{"formula": "trigonal In₄Al₂As₃Sb₃", "sg": "#156", "case": "-1.6% [112̄0] uniaxial strain", "xc": "PBEsol", "volume [Å³/atom]": 29}